At the optPBE-vdW level, Ti5In3 [Cmmm] shows an electronic density of states near the Fermi level (within about 0.2 eV) of 1.295 states/eV per atom.
According to r2SCAN, ordered Ga0.5Al0.5N [Pmmn] (under 8 GPa pressure) has a length of lattice vector a of 2.894 Å, a length of lattice vector b of 4.090 Å, a lattice parameter c of 5.798 Å, a volumetric mass density of 6.036 g cm⁻³, a mean nearest-neighbor separation of 2.017 Å and a shortest Al–neighbor distance in the first coordination shell of 2.000 Å.
According to HSE06, Au2HgSiTe4 [I-42m] has an average volume per atom of 30.9 Å3/atom.
At the PBEsol level, Li2GeS3 [Imm2] shows an electron effective mass m* of 0.42 m₀.
At the HSE06 level, ordered In0.25Ga0.75P0.75Sb0.25 [Pm] shows a shortest Ga–neighbor distance in the first coordination shell of 2.355 Å and a distance from gallium to the furthest atom in its first coordination sphere of 2.590 Å.
At the PBEsol level, CaAl2Te4 [P4/nbm] (ε_biax = +1% in the (001) plane) (remark: doubtful) shows a static relative permittivity of 14.2.
According to MS-B86bl, AuO [P42/mmc] has an average volume per atom of 15.3 Å3/atom.
At the r2SCAN level, ordered Al0.5Ga0.5Co [Fm-3m] (remark: without LO-TO splitting) shows a highest optical phonon frequency at Γ of 347 cm⁻¹.
At the optB88-vdW level, MgTaIrZn [F-43m] shows a lowest zone-center optical phonon frequency (negative if imaginary) of 107.6 cm⁻¹.
According to rVV10, SbSBr (antimony sulfide bromide) [C2/m] has a lowest zone-center optical phonon frequency (negative if imaginary) of 40.25 cm⁻¹.
According to optB88-vdW, Mg4IrAuSn2 [P-6m2] (remark: doubtful: it includes the strain energy of another functional's geometry) has an E_f of -0.25 eV atom⁻¹.
According to SOGGA, ordered BaMg0.5Cd0.5ZnSe3 [C2/m] (remark: doubtful) has a directional harmonic mean hole mass ⟨1/mh*⟩⁻¹ of 0.437 m₀.
At the PBEsol level, ordered Ba1.5Sr0.5Au2Sn [C2] shows an E_f of -0.73 eV atom⁻¹.
At the r2SCAN level, AgNi2InSb [P3m1] shows an average volume per atom of 17.0 Å3/atom.
According to PBEsol, Zr3MoIn2C2 [P3m1] (remark: without LO-TO splitting) has a highest optical phonon frequency at Γ of 606 cm⁻¹.
At the PET-OMat-S (machine-learned potential) level, MgAl2B6 [P6/mmm] (remark: without LO-TO splitting) shows a highest optical phonon frequency at Γ of 917 cm⁻¹.